First-principles data

DD-PBE0 on HSE06 geometries gives arsenic substituting for oxygen in baddeleyite (zirconia) (charge 0, spin 1/2, on the O site with 3 Zr at a mean 2.09 Å, about C1 symmetry, nucleus: Zr with 6 O at 2.07 to 2.29 Å and 1 As at 2.53 Å, 2.53 Å from the atom with the most spin) (remark: this charge is never the stable one; the isotropic part lacks core polarization) a ⁹¹Zr anisotropic hyperfine coupling constant b (A∥ = a + 2b) of -8.64 MHz.